We ran DFT-PBE on CoCrGe<sub>2</sub> (space group P2<sub>1</sub>) (uniaxial strain ∥ [001]: -2%) and found that its a-axis length is 4.774 Å, its unit-cell parameter b is 4.667 Å, its c is 4.661 Å, its crystal density is 8.193 g/cc, its mean distance to the closest neighbouring atom is 2.392 Å and its distance from cobalt to the closest atom in its first coordination shell is 2.367 Å.
When Cr<sub>2</sub>O<sub>3</sub> (chromia) (space group R-3c) (uniaxial strain ∥ [0001]: -1.5%) is calculated with DFT-PBEsol, the a-axis length is 4.879 Å, the c is 13.53 Å, the crystal density is 5.430 g/cc, the mean distance to the closest neighbouring atom is 1.939 Å, the distance from chromium to the closest atom in its first coordination shell is 1.939 Å and the maximum first-shell Cr–neighbour separation r<sub>max</sub> is 1.996 Å. As measured, unstrained Cr2O3 (corundum, R-3c) has a = 4.961 Å (298 K). As measured, unstrained Cr2O3 (eskolaite, R-3c) has a density of 5.21 g/cm³ (298 K).
We ran PBE+D3(BJ) on W3VS7Se (space group P3m1) (+1.2% biaxial strain in the (0001) plane) and found that its a-axis length is 3.205 Å, its c is 23.98 Å, its crystal density is 7.050 g/cc, its mean distance to the closest neighbouring atom is 2.410 Å, its distance from sulfur to the closest atom in its first coordination shell is 2.358 Å and its maximum first-shell S–neighbour separation r<sub>max</sub> is 2.418 Å.
We ran DFT-PBEsol on BiNa<sub>3</sub>O<sub>4</sub> (space group Cmmm) and found that its a-axis length is 6.712 Å, its unit-cell parameter b is 9.407 Å, its c is 3.311 Å, its crystal density is 5.432 g/cc, its mean distance to the closest neighbouring atom is 2.222 Å and its distance from sodium to the closest atom in its first coordination shell is 2.358 Å.